Computed values

formula; system; method; remark; result
gaseous C2F5Br; name: bromopentafluoroethane; G0W0@ωB97X-D3(BJ)//ωB97X-D3(BJ); -; "ionization energy of occupied level 1, counted from the highest, degenerate levels grouped 11.9 eV; ionization energy of occupied level 2, counted from the highest, degenerate levels grouped 13.6 eV; ionization energy of occupied level 3, counted from the highest, degenerate levels grouped 15.6 eV; ionization energy of occupied level 4, counted from the highest, degenerate levels grouped 16.1 eV; ionization energy of occupied level 5, counted from the highest, degenerate levels grouped 16.6 eV; ionization energy of occupied level 6, counted from the highest, degenerate levels grouped 17.1 eV"
gaseous HfCl3(OSiMe3); name: trichloro(trimethylsiloxo)hafnium; G0W0@ωB97X-D3(BJ)//ωB97X-D3(BJ); not checked against measurements; "ionization energy of occupied level 1, counted from the highest, degenerate levels grouped 11.1 eV; ionization energy of occupied level 2, counted from the highest, degenerate levels grouped 11.7 eV; ionization energy of occupied level 3, counted from the highest, degenerate levels grouped 12.0 eV; ionization energy of occupied level 4, counted from the highest, degenerate levels grouped 12.4 eV; ionization energy of occupied level 5, counted from the highest, degenerate levels grouped 13.0 eV; ionization energy of occupied level 6, counted from the highest, degenerate levels grouped 13.4 eV"
gaseous Mo(CNMe); name: (methyl isocyanide)molybdenum; G0W0@ωB97X-D3(BJ)//ωB97X-D3(BJ); "not checked against measurements; a ground state's spin is unsure"; "ionization energy of occupied level 1, counted from the highest, degenerate levels grouped 6.3 eV; ionization energy of occupied level 2, counted from the highest, degenerate levels grouped 7.2 eV; ionization energy of occupied level 3, counted from the highest, degenerate levels grouped 7.7 eV; ionization energy of occupied level 4, counted from the highest, degenerate levels grouped 7.9 eV; ionization energy of occupied level 5, counted from the highest, degenerate levels grouped 10.9 eV; ionization energy of occupied level 6, counted from the highest, degenerate levels grouped 10.9 eV"
gaseous TiCl(OEt); name: chloro(ethoxo)titanium; G0W0@ωB97X-D3(BJ)//ωB97X-D3(BJ); not checked against measurements; "ionization energy of occupied level 1, counted from the highest, degenerate levels grouped 7.4 eV; ionization energy of occupied level 2, counted from the highest, degenerate levels grouped 8.7 eV; ionization energy of occupied level 3, counted from the highest, degenerate levels grouped 10.9 eV; ionization energy of occupied level 4, counted from the highest, degenerate levels grouped 10.9 eV; ionization energy of occupied level 5, counted from the highest, degenerate levels grouped 11.3 eV; ionization energy of occupied level 6, counted from the highest, degenerate levels grouped 11.3 eV"
gaseous GaH3(NH3); name: amminetrihydridogallium; G0W0@ωB97X-D3(BJ)//ωB97X-D3(BJ); -; ionization energy of occupied level 1, counted from the highest, degenerate levels grouped 10.2 eV
gaseous SeCl(NH2); name: amidochloroselenium; G0W0@ωB97X-D3(BJ)//ωB97X-D3(BJ); -; "ionization energy of occupied level 1, counted from the highest, degenerate levels grouped 9.1 eV; ionization energy of occupied level 2, counted from the highest, degenerate levels grouped 10.9 eV; ionization energy of occupied level 3, counted from the highest, degenerate levels grouped 11.7 eV; ionization energy of occupied level 4, counted from the highest, degenerate levels grouped 12.3 eV; ionization energy of occupied level 5, counted from the highest, degenerate levels grouped 13.4 eV; ionization energy of occupied level 6, counted from the highest, degenerate levels grouped 15.4 eV"
gaseous YCp2H; name: bis(cyclopentadienyl)hydridoyttrium; G0W0@ωB97X-D3(BJ)//ωB97X-D3(BJ); not checked against measurements; "ionization energy of occupied level 1, counted from the highest, degenerate levels grouped 8.5 eV; ionization energy of occupied level 2, counted from the highest, degenerate levels grouped 8.8 eV; ionization energy of occupied level 3, counted from the highest, degenerate levels grouped 9.1 eV; ionization energy of occupied level 4, counted from the highest, degenerate levels grouped 12.8 eV; ionization energy of occupied level 5, counted from the highest, degenerate levels grouped 13.1 eV; ionization energy of occupied level 6, counted from the highest, degenerate levels grouped 13.5 eV"
gaseous CaH2; name: calcium dihydride; G0W0@ωB97X-D3(BJ)//ωB97X-D3(BJ); -; ionization energy of occupied level 1, counted from the highest, degenerate levels grouped 8.3 eV
gaseous AlS; name: aluminium monosulfide; G0W0@ωB97X-D3(BJ)//ωB97X-D3(BJ); not checked against measurements; "ionization energy of occupied level 1, counted from the highest, degenerate levels grouped 9.4 eV; ionization energy of occupied level 2, counted from the highest, degenerate levels grouped 9.7 eV; ionization energy of occupied level 3, counted from the highest, degenerate levels grouped 11.5 eV; ionization energy of occupied level 4, counted from the highest, degenerate levels grouped 12.7 eV; ionization energy of occupied level 5, counted from the highest, degenerate levels grouped 19.9 eV; ionization energy of occupied level 6, counted from the highest, degenerate levels grouped 20.5 eV"
gaseous Mo(CO)4(OH2); name: aquatetracarbonylmolybdenum; G0W0@ωB97X-D3(BJ)//ωB97X-D3(BJ); not checked against measurements; "ionization energy of occupied level 1, counted from the highest, degenerate levels grouped 7.6 eV; ionization energy of occupied level 2, counted from the highest, degenerate levels grouped 7.8 eV; ionization energy of occupied level 3, counted from the highest, degenerate levels grouped 13.3 eV; ionization energy of occupied level 4, counted from the highest, degenerate levels grouped 13.7 eV; ionization energy of occupied level 5, counted from the highest, degenerate levels grouped 14.0 eV; ionization energy of occupied level 6, counted from the highest, degenerate levels grouped 14.4 eV"
gaseous SiFClBr; name: bromochlorofluorosilyl radical; G0W0@ωB97X-D3(BJ)//ωB97X-D3(BJ); not checked against measurements; "ionization energy of occupied level 1, counted from the highest, degenerate levels grouped 9.6 eV; ionization energy of occupied level 2, counted from the highest, degenerate levels grouped 11.6 eV; ionization energy of occupied level 3, counted from the highest, degenerate levels grouped 11.9 eV; ionization energy of occupied level 4, counted from the highest, degenerate levels grouped 12.9 eV; ionization energy of occupied level 5, counted from the highest, degenerate levels grouped 13.3 eV; ionization energy of occupied level 6, counted from the highest, degenerate levels grouped 13.7 eV"
gaseous InMe2(CH2Ph); name: (benzyl)dimethylindium; G0W0@ωB97X-D3(BJ)//ωB97X-D3(BJ); -; ionization energy of occupied level 1, counted from the highest, degenerate levels grouped 7.8 eV
gaseous ZnMe(OCH2CF3); name: methyl(2,2,2-trifluoroethoxo)zinc; G0W0@ωB97X-D3(BJ)//ωB97X-D3(BJ); -; ionization energy of occupied level 1, counted from the highest, degenerate levels grouped 10.5 eV
gaseous MoO(NH2)2; name: diamidooxomolybdenum; G0W0@ωB97X-D3(BJ)//ωB97X-D3(BJ); "not checked against measurements; a ground state's spin is unsure"; "ionization energy of occupied level 1, counted from the highest, degenerate levels grouped 7.0 eV; ionization energy of occupied level 2, counted from the highest, degenerate levels grouped 10.3 eV; ionization energy of occupied level 3, counted from the highest, degenerate levels grouped 11.0 eV; ionization energy of occupied level 4, counted from the highest, degenerate levels grouped 11.8 eV; ionization energy of occupied level 5, counted from the highest, degenerate levels grouped 12.7 eV; ionization energy of occupied level 6, counted from the highest, degenerate levels grouped 12.9 eV"
gaseous ReCl; name: rhenium monochloride; G0W0@ωB97X-D3(BJ)//ωB97X-D3(BJ); "not checked against measurements; a ground state's spin is unsure"; "ionization energy of occupied level 1, counted from the highest, degenerate levels grouped 7.2 eV; ionization energy of occupied level 2, counted from the highest, degenerate levels grouped 9.4 eV; ionization energy of occupied level 3, counted from the highest, degenerate levels grouped 9.4 eV; ionization energy of occupied level 4, counted from the highest, degenerate levels grouped 10.0 eV; ionization energy of occupied level 5, counted from the highest, degenerate levels grouped 12.0 eV; ionization energy of occupied level 6, counted from the highest, degenerate levels grouped 12.8 eV"
gaseous MoF4Cl; name: chlorotetrafluoromolybdenum; G0W0@ωB97X-D3(BJ)//ωB97X-D3(BJ); not checked against measurements; "ionization energy of occupied level 1, counted from the highest, degenerate levels grouped 10.3 eV; ionization energy of occupied level 2, counted from the highest, degenerate levels grouped 12.8 eV; ionization energy of occupied level 3, counted from the highest, degenerate levels grouped 13.2 eV; ionization energy of occupied level 4, counted from the highest, degenerate levels grouped 13.3 eV; ionization energy of occupied level 5, counted from the highest, degenerate levels grouped 14.5 eV; ionization energy of occupied level 6, counted from the highest, degenerate levels grouped 14.7 eV"
gaseous InMe2(NC4H8); name: dimethyl(pyrrolidino)indium; G0W0@ωB97X-D3(BJ)//ωB97X-D3(BJ); -; ionization energy of occupied level 1, counted from the highest, degenerate levels grouped 7.7 eV
gaseous InMe2(OMe); name: methoxodimethylindium; G0W0@ωB97X-D3(BJ)//ωB97X-D3(BJ); -; ionization energy of occupied level 1, counted from the highest, degenerate levels grouped 9.4 eV
gaseous Mo(PF3)2; name: bis(trifluorophosphine)molybdenum; G0W0@ωB97X-D3(BJ)//ωB97X-D3(BJ); "not checked against measurements; a ground state's spin is unsure"; "ionization energy of occupied level 1, counted from the highest, degenerate levels grouped 7.3 eV; ionization energy of occupied level 2, counted from the highest, degenerate levels grouped 7.8 eV; ionization energy of occupied level 3, counted from the highest, degenerate levels grouped 8.1 eV; ionization energy of occupied level 4, counted from the highest, degenerate levels grouped 8.3 eV; ionization energy of occupied level 5, counted from the highest, degenerate levels grouped 8.8 eV; ionization energy of occupied level 6, counted from the highest, degenerate levels grouped 12.1 eV"
gaseous WHF5; name: pentafluorohydridotungsten; G0W0@ωB97X-D3(BJ)//ωB97X-D3(BJ); not checked against measurements; "ionization energy of occupied level 1, counted from the highest, degenerate levels grouped 13.0 eV; ionization energy of occupied level 2, counted from the highest, degenerate levels grouped 14.9 eV; ionization energy of occupied level 3, counted from the highest, degenerate levels grouped 15.4 eV; ionization energy of occupied level 4, counted from the highest, degenerate levels grouped 15.9 eV; ionization energy of occupied level 5, counted from the highest, degenerate levels grouped 16.6 eV; ionization energy of occupied level 6, counted from the highest, degenerate levels grouped 17.6 eV"
gaseous c-C6H12; name: cyclohexane; G0W0@ωB97X-D3(BJ)//ωB97X-D3(BJ); -; "ionization energy of occupied level 1, counted from the highest, degenerate levels grouped 10.9 eV; ionization energy of occupied level 2, counted from the highest, degenerate levels grouped 11.6 eV; ionization energy of occupied level 3, counted from the highest, degenerate levels grouped 12.3 eV; ionization energy of occupied level 4, counted from the highest, degenerate levels grouped 12.9 eV; ionization energy of occupied level 5, counted from the highest, degenerate levels grouped 13.3 eV; ionization energy of occupied level 6, counted from the highest, degenerate levels grouped 15.1 eV"
gaseous GeH2Cl; name: chlorogermyl radical; G0W0@ωB97X-D3(BJ)//ωB97X-D3(BJ); not checked against measurements; "ionization energy of occupied level 1, counted from the highest, degenerate levels grouped 9.1 eV; ionization energy of occupied level 2, counted from the highest, degenerate levels grouped 11.6 eV; ionization energy of occupied level 3, counted from the highest, degenerate levels grouped 12.0 eV; ionization energy of occupied level 4, counted from the highest, degenerate levels grouped 12.4 eV; ionization energy of occupied level 5, counted from the highest, degenerate levels grouped 13.1 eV; ionization energy of occupied level 6, counted from the highest, degenerate levels grouped 13.3 eV"
gaseous AsH2(vinyl); name: vinylarsine; G0W0@ωB97X-D3(BJ)//ωB97X-D3(BJ); -; "ionization energy of occupied level 1, counted from the highest, degenerate levels grouped 9.8 eV; ionization energy of occupied level 2, counted from the highest, degenerate levels grouped 10.4 eV; ionization energy of occupied level 3, counted from the highest, degenerate levels grouped 12.0 eV; ionization energy of occupied level 4, counted from the highest, degenerate levels grouped 13.1 eV; ionization energy of occupied level 5, counted from the highest, degenerate levels grouped 14.4 eV; ionization energy of occupied level 6, counted from the highest, degenerate levels grouped 16.1 eV"
gaseous InMe2(CH2tBu); name: dimethyl(neopentyl)indium; G0W0@ωB97X-D3(BJ)//ωB97X-D3(BJ); -; ionization energy of occupied level 1, counted from the highest, degenerate levels grouped 8.7 eV
gaseous AsO2H; name: hydridodioxoarsenic; G0W0@ωB97X-D3(BJ)//ωB97X-D3(BJ); -; "ionization energy of occupied level 1, counted from the highest, degenerate levels grouped 12.1 eV; ionization energy of occupied level 2, counted from the highest, degenerate levels grouped 14.1 eV; ionization energy of occupied level 3, counted from the highest, degenerate levels grouped 14.5 eV; ionization energy of occupied level 4, counted from the highest, degenerate levels grouped 15.7 eV"
gaseous SnH2(NH2); name: amidodihydridotin; G0W0@ωB97X-D3(BJ)//ωB97X-D3(BJ); not checked against measurements; "ionization energy of occupied level 1, counted from the highest, degenerate levels grouped 7.9 eV; ionization energy of occupied level 2, counted from the highest, degenerate levels grouped 9.8 eV; ionization energy of occupied level 3, counted from the highest, degenerate levels grouped 10.7 eV; ionization energy of occupied level 4, counted from the highest, degenerate levels grouped 11.4 eV; ionization energy of occupied level 5, counted from the highest, degenerate levels grouped 11.8 eV; ionization energy of occupied level 6, counted from the highest, degenerate levels grouped 12.4 eV"
gaseous RuMeCl3; name: trichloro(methyl)ruthenium; G0W0@ωB97X-D3(BJ)//ωB97X-D3(BJ); "not checked against measurements; a ground state's spin is unsure"; "ionization energy of occupied level 1, counted from the highest, degenerate levels grouped 9.5 eV; ionization energy of occupied level 2, counted from the highest, degenerate levels grouped 11.6 eV; ionization energy of occupied level 3, counted from the highest, degenerate levels grouped 11.9 eV; ionization energy of occupied level 4, counted from the highest, degenerate levels grouped 12.1 eV; ionization energy of occupied level 5, counted from the highest, degenerate levels grouped 12.7 eV; ionization energy of occupied level 6, counted from the highest, degenerate levels grouped 13.1 eV"
gaseous IrHCl3; name: trichlorohydridoiridium; G0W0@ωB97X-D3(BJ)//ωB97X-D3(BJ); not checked against measurements; "ionization energy of occupied level 1, counted from the highest, degenerate levels grouped 9.7 eV; ionization energy of occupied level 2, counted from the highest, degenerate levels grouped 10.0 eV; ionization energy of occupied level 3, counted from the highest, degenerate levels grouped 10.3 eV; ionization energy of occupied level 4, counted from the highest, degenerate levels grouped 10.6 eV; ionization energy of occupied level 5, counted from the highest, degenerate levels grouped 11.5 eV; ionization energy of occupied level 6, counted from the highest, degenerate levels grouped 11.9 eV"
gaseous InH2(hmds); name: (bis(trimethylsilyl)amido)dihydridoindium; G0W0@ωB97X-D3(BJ)//ωB97X-D3(BJ); -; ionization energy of occupied level 1, counted from the highest, degenerate levels grouped 8.7 eV
gaseous W(C2H4)(CO)5; name: pentacarbonyl(ethylene)tungsten; G0W0@ωB97X-D3(BJ)//ωB97X-D3(BJ); not checked against measurements; "ionization energy of occupied level 1, counted from the highest, degenerate levels grouped 7.7 eV; ionization energy of occupied level 2, counted from the highest, degenerate levels grouped 8.0 eV; ionization energy of occupied level 3, counted from the highest, degenerate levels grouped 8.3 eV; ionization energy of occupied level 4, counted from the highest, degenerate levels grouped 11.0 eV; ionization energy of occupied level 5, counted from the highest, degenerate levels grouped 13.4 eV; ionization energy of occupied level 6, counted from the highest, degenerate levels grouped 13.8 eV"
gaseous RhClBr2; name: dibromochlororhodium; G0W0@ωB97X-D3(BJ)//ωB97X-D3(BJ); "not checked against measurements; a ground state's spin is unsure"; "ionization energy of occupied level 1, counted from the highest, degenerate levels grouped 9.8 eV; ionization energy of occupied level 2, counted from the highest, degenerate levels grouped 10.1 eV; ionization energy of occupied level 3, counted from the highest, degenerate levels grouped 10.7 eV; ionization energy of occupied level 4, counted from the highest, degenerate levels grouped 11.4 eV; ionization energy of occupied level 5, counted from the highest, degenerate levels grouped 11.5 eV; ionization energy of occupied level 6, counted from the highest, degenerate levels grouped 12.7 eV"
gaseous MoO2F2; name: difluorodioxomolybdenum; G0W0@ωB97X-D3(BJ)//ωB97X-D3(BJ); not checked against measurements; "ionization energy of occupied level 1, counted from the highest, degenerate levels grouped 12.6 eV; ionization energy of occupied level 2, counted from the highest, degenerate levels grouped 13.7 eV; ionization energy of occupied level 3, counted from the highest, degenerate levels grouped 14.3 eV; ionization energy of occupied level 4, counted from the highest, degenerate levels grouped 14.9 eV; ionization energy of occupied level 5, counted from the highest, degenerate levels grouped 15.5 eV; ionization energy of occupied level 6, counted from the highest, degenerate levels grouped 15.8 eV"